First-principles data

With DFT (PBEsol), we obtain for HfRu$_2$P$_2$ in #139 a ΔH$_f$ of -0.86 eV/atom.
With MACE-MPA-0 (machine-learned potential), we obtain for TlIn$_3$P$_2$Bi$_2$ in #5 a ΔH$_f$ of -0.02 eV/atom.
With rVV10, we obtain for Ge$_3$S$_3$Se$_2$Te in #156 a ΔH$_f$ of -0.15 eV/atom.
Calculations on Sr2PtCu in R3m with r2SCAN meta-GGA yield a ΔH$_f$ of -0.52 eV/atom.
Calculations on CaRu$_2$O$_6$ in #162 with DFT (PBEsol) yield a ΔH$_f$ of -1.50 eV/atom.
With PET-OMat-S (machine-learned potential), we obtain for CuSbTe in #31 a ΔH$_f$ of 0.00 eV/atom.
With MACE-MPA-0 (machine-learned potential), we obtain for Hf3WCN3 in Amm2 a ΔH$_f$ of -1.24 eV/atom.
Calculations on stannite-type Cu$_2$CdSnSe$_4$ with HSE06 hybrid DFT yield a ΔH$_f$ of -0.50 eV/atom.
With r2SCAN meta-GGA, we obtain for ZnAlGaSe$_3$Te in #1 a ΔH$_f$ of -0.78 eV/atom.
With MACE-MPA-0 (machine-learned potential), we obtain for ordered Ag$_2$S$_{0.5}$Se$_{0.5}$ in #99 a ΔH$_f$ of -0.08 eV/atom.
With DFT (PBEsol), we obtain for SiC in Imm2 a ΔH$_f$ of 0.39 eV/atom. Experiment gives SiC (cubic, beta, F-43m) a formation enthalpy of -65.3 kJ/mol (298.15 K).
Calculations on LiRhS$_2$ in #166 with DFT-LDA (remark: doubtful: it includes the strain energy of another functional's geometry) yield a ΔH$_f$ of -0.92 eV/atom.
With PET-OMat-S (machine-learned potential), we obtain for TaAl$_3$ in #123 a ΔH$_f$ of -0.10 eV/atom. In experiments on TaAl3 (I4/mmm), the formation enthalpy is -95.3 kJ/mol (298 K, Knudsen effusion mass spectrometry).
Calculations on Ta$_2$GeP in #7 with MACE-MPA-0 (machine-learned potential) yield a ΔH$_f$ of -0.45 eV/atom.
With r2SCAN meta-GGA, we obtain for FeRh2In in P4/mmm a ΔH$_f$ of -0.36 eV/atom.
With HSE06 hybrid DFT, we obtain for PbGeTe$_4$ in #97 a ΔH$_f$ of -0.04 eV/atom.
With SevenNet-0 (machine-learned potential), we obtain for Mg3Zn2Ag3 in P-62m a ΔH$_f$ of -0.13 eV/atom.
With r2SCAN meta-GGA, we obtain for NbWPd$_2$ in #47 a ΔH$_f$ of -0.08 eV/atom.
Calculations on Zr$_2$AgIn in #47 with GAM yield a ΔH$_f$ of -0.06 eV/atom.
Calculations on stannite Ag$_2$CdSnSe$_4$ with r2SCAN meta-GGA yield a ΔH$_f$ of -0.41 eV/atom. In the lab, Ag2CdSnSe4 (orthorhombic, Cmc21) shows a formation enthalpy of -300.8 kJ/mol (298 K, EMF).
With r2SCAN meta-GGA, we obtain for Ti$_2$ZnGe$_3$ in #38 a ΔH$_f$ of -0.40 eV/atom.
Calculations on I$_8$Br$_3$Cl in #1 with PET-OMAD-S+D3(BJ) (machine-learned potential) yield a ΔH$_f$ of -0.50 eV/atom.
With r2SCAN meta-GGA, we obtain for CeNiO$_3$ in #167 (remark: not the ground state; doubtful) a ΔH$_f$ of -2.49 eV/atom.
Calculations on CdSbSe$_3$ in #148 with mBEEF (remark: doubtful: it includes the strain energy of another functional's geometry) yield a ΔH$_f$ of -0.21 eV/atom.